DFT results

We ran r²SCAN on CaHPO4 [P1] and found that its density is 2.92 g/cm³, its energy above competing phases is -7 meV/atom and its cohesive energy is 5.33 eV/atom. When CaHPO4 (monetite, P-1) is measured, the density is 2.929 g/cm³ (specific gravity).
When InO6V2 [P-1, No. 2] is calculated with HSE, the calculated band gap is 2.03 eV.
When O7P4Se [P-1, No. 2] is calculated with DD-RSH-CAM with spin-orbit coupling, the calculated band gap is 6.25 eV.
When a (0 0 1) slab of MnMo5Ta6 [Immm, No. 71] is calculated with r²SCAN, the work function is 4.70 eV.
We ran r²SCAN+rVV10 on O13Sb6 [Imm2, No. 44] and found that its magnetic moment is 0.00 μB/atom.
When GeI3 [Pnma] is calculated with r²SCAN+rVV10, the volume is 42.8 Å³/atom.
When LiMnVO4 [Cmcm] is calculated with spin-polarised G0W0 from HSE06, the margin from the conduction edge up to the lowest empty d level by G0W0 from HSE06 is 0.00 eV.
When rock-salt germanium selenide is calculated with r²SCAN, the magnetic moment is 0.00 μB/atom.
When CaCoIn5 [P4/mmm, No. 123] is calculated with r²SCAN, the formation energy is -0.23 eV/atom.
When rhombohedral antimony selenide [R-3m, No. 166] is calculated with r²SCAN+rVV10, the density is 5.87 g/cm³, the energy above competing phases is 17 meV/atom and the cohesive energy is 3.01 eV/atom. Experiment gives Sb2Se3 (Pnma) a cohesive energy of 2.82 eV per atom (heats of formation). Experiment gives Sb2Se3 (orthorhombic, Pnma) a density of 5.8 g/cm³.
We ran r²SCAN on FeGeMn [P-3m1, No. 164] and found that its volume is 13.1 Å³/atom.
We ran r²SCAN on Ge8Mn6Sc7 [I4/mmm, No. 139] and found that its bulk modulus is 87 GPa.
We ran r²SCAN+U+rVV10 on Cu7Mn11O24 [P1] and found that its magnetic moment is 0.86 μB/atom.
When calcium iron hydride [Fm-3m, No. 225] is calculated with r²SCAN, the bulk modulus is 64 GPa.
We ran HSE06+D3 on PON9 [P21/c] and found that its magnetic moment is 0.00 μB/atom.
We ran r²SCAN on CaLiP [Pnma, No. 62] and found that its density is 2.27 g/cm³, its energy above competing phases is -80 meV/atom and its cohesive energy is 3.55 eV/atom.
We ran r²SCAN on La3Si2 [P4/mbm, No. 127] and found that its volume is 28.3 Å³/atom.
When Ca2NdRuO6 [Pc] is calculated with r²SCAN+rVV10, the volume is 12.9 Å³/atom.
We ran AFQMC on cohesion (with the RPA's size correction) on CdGaPS [R3m, No. 160] and found that its cohesive energy by AFQMC is 3.281 eV per atom and its share of the cohesive energy that comes from correlation is 44 %.
We ran HSE on HgO2Sr [R-3m, No. 166] and found that its calculated least direct gap is 4.23 eV.
We ran r²SCAN on a (1 0 2) slab of Al2BeN4Si [I-4, No. 82] and found that its surface energy is 2.59 J/m2.
We ran r²SCAN on Ti3Si2 [P4/mbm] and found that its bulk modulus is 153 GPa.
When BaCaMgP2 [Cmc21, No. 36] is calculated with diffusion Monte Carlo on cohesion (with LDA's fixed nodes), the cohesive energy by diffusion Monte Carlo is 3.626 eV per atom.
We ran r²SCAN on Ba2GeRh [P21/m, No. 11] and found that its bulk modulus is 34 GPa.